gaseous Ni(CH2CHCH2)(CH3CH2O) | r2SCAN-D4//ωB97X-D3(BJ) | singlet–triplet gap (ET − ES): 62.2 kJ/mol
gaseous Mo(N(CH3)2)3(SiHCl2) | r2SCAN-D4//ωB97X-D3(BJ) | singlet–triplet gap (ET − ES): 2.6 kJ/mol